DFT results

Within PBEsol, Y2Fe2CSn2 in C2/m is found to have an incompressibility of 105 GPa.

Pt6Al7InSi in P1 was studied in r2SCAN, where its incompressibility equals 166 GPa.

YAgTiS4 in Imma was studied in PET-OMat-S (machine-learned potential), where its incompressibility equals 62 GPa.

LaScV2O8 in I-4m2 was studied in PBEsol, where its incompressibility equals 127 GPa.

Ca2RhF8 in C2/m was studied in PBEsol, where its incompressibility equals 68 GPa.

Within PBEsol, MgYPd in Pnma is found to have an incompressibility of 77 GPa.

V2PtNi8 in C2/m was studied in SevenNet-l3i5 (machine-learned potential), where its incompressibility equals 226 GPa.

Within PET-OMAD-S (machine-learned potential), La6Al7 in R-3m is found to have an incompressibility of 51 GPa.

Na2CdGeO4 in I-4 was studied in MACE-MPA-0 (machine-learned potential), where its incompressibility equals 63 GPa.

BiSbS2I2 in Pmn21 was studied in PET-OMat-S+D3(BJ) (machine-learned potential), where its incompressibility equals 22 GPa.

Within PBEsol, Ir4CuAl5 in P4/mmm is found to have an incompressibility of 218 GPa.

Within MACE-MPA-0 (machine-learned potential), Sc8Cd3Ag in C2/m is found to have an incompressibility of 52 GPa.

Ru7CuAl6 in P4/mmm was studied in PET-OMat-S (machine-learned potential), where its incompressibility equals 196 GPa.

Within r2SCAN, Cs2HfBr2Cl3I in Fmm2 is found to have an incompressibility of 11 GPa.

Within HSE06, Y2CoIr2Rh in C2/m is found to have an incompressibility of 185 GPa.

SrCuBi in Cmcm was studied in PET-OMat-S (machine-learned potential), where its incompressibility equals 40 GPa.